According to HSE06+rVV10 on r2SCAN+rVV10 geometries, lone indium adatom on suspended monolayer 1H-MoTe$_2$ with a molybdenum monovacancy (remark: not checked against measurements; assumes that the spin changes freely; leaving the opening costs more) has a trans-sheet penetration energy barrier measured from the deepest adsorption or binding site of 2.30 eV.
At the r2SCAN+rVV10 level, one Au atom on suspended single-layer 1H-MoSe$_2$ with a vacancy cluster of one Mo plus three nearest-neighbour Se atoms, cut from the top face (remark: not checked against measurements; leaving the opening costs more) shows a trans-sheet penetration energy barrier measured from the deepest adsorption or binding site of 0.47 eV.
At the RPBE on r2SCAN+rVV10 geometries level, Al adatom on free-standing 1H-MoS$_2$ monolayer with a θ = 21.8° 5-7 tilt GB featuring S-S bonds (remark: not checked against measurements; the highest hop lies on one face, not in the crossing; leaving the opening costs more) shows a trans-sheet penetration energy barrier measured from the deepest adsorption or binding site of 1.44 eV.
At the HSE06+rVV10 on r2SCAN+rVV10 geometries level, an isolated Sn atom on unsupported graphene with a carbon divacancy (remark: not checked against measurements; the highest hop lies on one face, not in the crossing; leaving the opening costs more) shows a trans-sheet penetration energy barrier measured from the deepest adsorption or binding site of 2.38 eV.
According to HSE06+rVV10 on r2SCAN+rVV10 geometries, one tungsten atom on an unsupported hexagonal BN monolayer with a 21.8° tilt boundary of five- and seven-membered rings, with N-N bonds (remark: not checked against measurements; the highest hop lies on one face, not in the crossing; assumes that the spin changes freely) has a trans-sheet penetration energy barrier measured from the deepest adsorption or binding site of 3.27 eV.
At the rev-vdW-DF2 level, one Ir atom on free-standing monolayer 1H-TaS2 with O in place of one S of the upper face (remark: not checked against measurements) shows a trans-sheet penetration energy barrier measured from the deepest adsorption or binding site of 3.25 eV.
According to r2SCAN+rVV10, one Zr atom on free-standing pristine monolayer 1T-SnS2 (remark: not checked against measurements; assumes that the spin changes freely) has a trans-sheet penetration energy barrier measured from the deepest adsorption or binding site of 3.77 eV.
According to r2SCAN+rVV10, single Cu atom on freestanding GaS monolayer with one S vacancy in the top S layer (remark: not checked against measurements; leaving the opening costs more) has a trans-sheet penetration energy barrier measured from the deepest adsorption or binding site of 1.82 eV.
According to rev-vdW-DF2 on r2SCAN+rVV10 geometries, Al adatom on free-standing tetravacancy graphene (missing one C and its 3 nearest neighbours) (remark: not checked against measurements; leaving the opening costs more; this method shows no barrier at that structure) has a trans-sheet penetration energy barrier measured from the deepest adsorption or binding site of -0.03 eV.
According to HSE06+rVV10 on r2SCAN+rVV10 geometries, one Ta atom on a perfect GaS monolayer without a substrate (remark: not checked against measurements; a lower state that displaces an atom of the sheet isn't counted) has a trans-sheet penetration energy barrier measured from the deepest adsorption or binding site of 1.41 eV.
At the rev-vdW-DF2 on r2SCAN+rVV10 geometries level, one Ta atom on a free-standing octahedral (1T) TiS$_2$ monolayer missing one S atom from its upper face (remark: not checked against measurements; the atom pulls one of the sheet's from its place; assumes that the spin changes freely) shows a trans-sheet penetration energy barrier measured from the deepest adsorption or binding site of 1.63 eV.
At the RPBE on r2SCAN+rVV10 geometries level, one Nb atom on defect-free freestanding single-layer 1H-MoTe$_2$ (remark: not checked against measurements; the top is a crossing of two electronic states; assumes that the spin changes freely) shows a trans-sheet penetration energy barrier measured from the deepest adsorption or binding site of 3.49 eV.